First-principles data

Formula  Space group  Case  Theory  Remark  Result
InGaSTe  P-3m1  -  r²SCAN+D3(BJ)  -  cell length a 3.951 Å; lattice parameter c 16.63 Å; ρ 5.086 g/cm^3; mean distance to the closest neighbouring atom 2.570 Å; minimum distance from In to its nearest neighbors 2.609 Å; distance from indium to the furthest atom in its first coordination sphere 2.769 Å
ordered Ga0.2In0.8As0.6P0.4  R3m, no. 160  at a pressure of 2 GPa  DFT-PBEsol  without LO-TO splitting  ω_max(Γ) 331 cm^-1
PbAlBHfSe6  R3  -  SCAN+rVV10  -  orientationally averaged effective hole mass (harmonic average) 0.925 m₀
lithium niobate-type MgTiO3  -  under uniaxial strain of -1% in the [11-20] direction  DFT-r2SCAN  -  average transverse strain 0.294 %
Zn2HgAsI3  Pm, no. 6  -  DFT-PBEsol  -  incompressibility 19 GPa
CdHfZn  I4mm, no. 107  -  r²SCAN+rVV10  -  E_f -0.11 eV atom⁻¹
VNi6Bi  P4/mmm  -2% biaxial strain in the (001) plane  rSCAN  doubtful: the average over energy may be far from the value at the Fermi level itself, and can even change the other way  average DOS within approximately ±0.2 eV of the Fermi level 0.727 states/eV per atom
In4NP3  R3m  +1% biaxial strain in the (0001) plane  DFT-PBEsol  -  atomic volume 23.1 Å^3/atom
Hg2Zn4TeSSe4  C2, no. 5  shear strain of +2.4% between the [100] and [010] directions  DFT-HSE06  -  theoretical energy band gap 1.26 eV
La4Pb3GeO4  I4mm  on the lattice of La4SnPb3O4  HSE12s+SOC  doubtful  average DOS within approximately ±0.4 eV of the Fermi level 0.231 states/eV per atom
KLaSn2O6  Imm2, no. 44  -  DFT-HSE06  -  theoretical min. direct gap 3.533 eV
Li2MgGeS4  I-4  -  r²SCAN+SOC  -  E_f -1.22 eV atom⁻¹